Calculated properties

a collision-limit estimate on CCSD(T)//PBE0-D3(BJ) predicts that the gas-phase reaction TiF2 → TiF + F (remark: not checked against measurements) has a log10 k_∞ (s⁻¹), upper bound, 200 °C of -53.5, a log10 k_∞ (s⁻¹), upper bound, 300 °C of -41.3 and a log10 k_∞ (s⁻¹), upper bound, 400 °C of -32.8.
r2SCAN+rVV10 on rescaled rev-vdW-DF2 geometries predicts that As-doped stepped Rh(211) (one dopant atom on the Rh site 4.5 Å below the surface) (remark: the same calculation in rev-vdW-DF2 missed its lab check on pure metals; the slab may have a lower magnetic state) has a reaction energy of As-for-Rh substitution by AsH₃ gas, with 3/2 H₂(g) and solid Rh as by-products of -0.63 eV.
PBEsol on HSE06 geometries predicts that a germanium–cobalt defect pair (Ge_{Si}–Coᵢ) in c-Si (charge +1, spin 1, about C2v symmetry, nucleus: Si with 4 Si at 2.36 to 2.39 Å and 1 Co at 2.73 Å, 2.73 Å from the atom with the most spin) has a net unpaired spin inside the atomic Voronoi polyhedron of 0.008 electrons.
ωB97X-D3(BJ) predicts that gaseous SiCl3(O2CH)⁺ (doublet, cation of: trichloro(formato)silane) has a highest Hirshfeld atomic spin density on any Cl atom of 0.35 and a Hirshfeld spin population on the formato ligand of 0.64.
transition-state theory with Eckart tunneling on r2SCAN-D4//ωB97X-D3(BJ) predicts that the gas-phase reaction WCl5 + Si(NH2)4 → W(NH2)Cl4 + SiCl(NH2)3 (second reactant: a molecular model of an amino group; surface modeled: silicon nitride) (remark: not checked against measurements; another of the model's groups binds in the highest saddle, which may lie too low; overstated, as the saddle lies below the reactants; strong spin-orbit coupling is left out) has a decadic logarithm of the reaction rate constant in cm³ per molecule per second at 100 °C in the high-pressure limit of -14.6, a decadic logarithm of the reaction rate constant in cm³ per molecule per second at 200 °C in the high-pressure limit of -15.0, a decadic logarithm of the reaction rate constant in cm³ per molecule per second at 300 °C in the high-pressure limit of -15.3 and a decadic logarithm of the reaction rate constant in cm³ per molecule per second at 400 °C in the high-pressure limit of -15.5.
rev-vdW-DF2//r2SCAN+rVV10 predicts that CF₃COOH adsorbed at the a-Si₃N₄ surface with 4.3 nm⁻² NH₂ and 4.3 nm⁻² NH (coverage 0.86 per nm², reacted: split into C2O2F3 (on Si) and H (on N), 1 O-H bond opened) (remark: not checked against measurements; one small patch, and a learned potential made the glass; the surface is metastable, as it has a lower form; other products may be lower) has a reactive chemisorption energy, gas-phase reference (negative = exothermic) of -2.39 eV.
ωB97M-V//ωB97X-D3(BJ) gives gaseous Rh(SiH3)(CO)4 (name: tetracarbonyl(silyl)rhodium) a Rh 4d contribution to the orbital from which the electron is removed in vertical ionisation of 55 %, a C 2p contribution to the orbital from which the electron is removed in vertical ionisation of 16 %, a C 2s contribution to the orbital from which the electron is removed in vertical ionisation of 12 %, an O 2p contribution to the orbital from which the electron is removed in vertical ionisation of 12 % and an RMS radius of the orbital vacated by vertical ionization of 1.7 Å.
r2SCAN ΔSCF on r2SCAN+rVV10 geometries predicts that an N atom (in C6H18HfN3; bonded to 2 C and Hf) of the adsorbed product of the step Hf(NMe2)4 → Hf(NMe2)3* + NMe2* on bare w-ZnO(101̄0) (adsorption density 0.75 nm⁻²) (remark: not checked against measurements; the product may have lower forms) has a core-level shift (CLS) of N 1s referenced to the N atom with 2 C and one Hf as nearest neighbors in an isolated Hf(NMe2)4 molecule of -0.09 eV, an initial-state N 1s CLS vs N bonded to 2 C and Hf in Hf(NMe2)4(g) of 0.92 eV and a screening component of ΔE_B(N 1s) vs. N bound to 2 C and Hf in TDMAH vapor of -1.01 eV.
DFT (r2SCAN) predicts that a Ga atom (neighbours O at 1.80, 1.85, 1.86 and 1.87 Å; nearest metal Zn at 2.98 Å; 2.5 Å from the defect) at interstitial H (charge +1; as a hydroxyl; nearest metals Ga at 2.4 Å, Ga at 2.5 Å, Zn at 2.9 Å, Zn at 3.1 Å and Ga at 3.2 Å) in a-InGaZnO₄ (low density, 5.24 g/cc) (remark: such values missed their lab check; a learned potential made the glass; the sign means little, as η is near 1) has a gallium-71 quadrupolar coupling C_Q of -11.6 MHz and an asymmetry parameter of the nuclear quadrupole interaction of 0.99.
rev-vdW-DF2//r2SCAN+rVV10 predicts that the reaction Ti* + 4 HCOOH(g) → Ti vacancy holding 4 H + Ti(HCOO)4(g) at a top Ti atom (originally bonded to 5 O) on bare anatase TiO₂(101) (in-plane supercell area: 1.55 nm2) (remark: r2SCAN+rVV10 missed its lab check on which materials etch; the last uptake includes an O atom's return to its site) has an energy of the overall reaction per atom removed of -0.47 eV.
DFT (r2SCAN) gives an O atom (bonded to 1 In, 1 Ga and 1 Zn at 1.88 to 2.06 Å) in amorphous oxide with a metal composition of In:Ga:Zn = 1:1:2 (pristine, quenched model 5) (remark: such values missed their lab check; a learned potential made the glass) a ¹⁷O NMR quadrupolar coupling parameter C_Q of 5.41 MHz and an asymmetry parameter of the nuclear quadrupole interaction of 0.59.
transition-state theory on ωB97M-V//r2SCAN+rVV10 predicts that the reaction SiMe2(nOct)(NMe2) → SiMe2(nOct)* + NMe2* (SiMe2(nOct)(NMe2) = (dimethylamino)dimethyl(octyl)silane) on amorphous Al₂O₃ surface with an OH density of 7.2 nm⁻² (at a gas pressure of 10 Pa, in a 2.22 nm² simulation cell) (remark: r2SCAN+rVV10 missed its lab check on sticking probabilities; a lower path may exist; crowded by its periodic images; one patch of a glass that a learned potential made; the slab has a lower form; with estimated vibrations) has a log10 k_fwd (k_fwd in s⁻¹, adsorbed reactant) at 250 °C of -10.0.
PBE0-D3(BJ) predicts that gaseous Ta(NtBu)(NEt2)3 has a closest Ta-N separation between the central atom and its ligands of 1.771 Å, a largest Ta-N separation between central Ta and a ligand N of 2.004 Å, an intrinsic atomic orbital partial charge on the central tantalum of 1.37 e and a central-atom Ta charge from Bader charge analysis of 2.55 e.
rev-vdW-DF2//r2SCAN+rVV10 predicts that the reaction Ga* + F* + CH3SH(g) → Ga(SCH3)* + HF(g) at a top Ga atom (originally bonded to 3 F and 2 O) on fluorinated β-Ga₂O₃(010) with 11.6 F/nm² (in-plane supercell area: 1.37 nm2) (remark: not checked against measurements; the surface is metastable, as it has a lower form) has a reaction energy of the ligand's uptake of -0.95 eV.
TASK on r2SCAN+rVV10 geometries gives a P4mm PbTiO₃(001) ferroelectric capacitor with SrO-terminated SrRuO₃(001) top and bottom electrodes in short circuit (17 cation planes thick, ending in TiO2, cubic perovskite SrRuO3 strained to fit the film, abrupt single-domain model, with Zr in place of all the outermost cations at its top interface, polarized away from the top interface) (remark: the same calculation in HSE06 missed its lab check; sensitive to spin; carriers spilled into the film in r2SCAN+rVV10, so barriers and fields reflect a pinned band edge, not the interface) an electron SBH at the interface on the tail side of the polarization vector of 1.19 eV, a φ_Bn at the interface where P points from the film into the electrode of -0.37 eV, a hole Schottky barrier height with polarization pointing away from the interface of 1.30 eV and a p-type SBH (polarization into the interface) of 2.86 eV.
rev-vdW-DF2 predicts that CH₃CH(CH₃)CH(CH₃)CH₃ on the (101̄1) surface of ruthenium has a longest carbon-carbon bond length in the adsorbate of 1.54 Å and an adsorbate C–H bond length of 1.14 Å.